formula, symmetry, case, method, remark, "ΔP_min, lowest principal value of the transition-state elastic dipole tensor less the orientational average of the ground-state one (P > 0 for expansion) [eV]", "middle principal value of the elastic dipole difference between the transition state and the orientational average of the ground state, positive for expansion [eV]", largest principal value of the saddle-point elastic dipole tensor relative to the orientationally averaged ground-state dipole tensor (positive for lattice expansion) [eV]
alpha-quartz germanium oxide, -, "Ca_i migration, path: the lowest for long-range travel along one line, charge +2", HSE06, not checked against measurements, -3.7, -1.3, 5.4
cubic BAs, F-43m, "Sn migration by the interstitial mechanism, path: the lowest for long-range travel, charge 0", PBEsol, not checked against measurements, -11.4, -5.4, -1.3
magnesium monoxide (MgO), Fm-3m, "Mn_i migration, path: the lowest for long-range travel, charge +2", r2SCAN, a rival form or path lies close; the supercell may bias an open shell's anisotropy; not checked against measurements, -18.1, 8.3, 10.7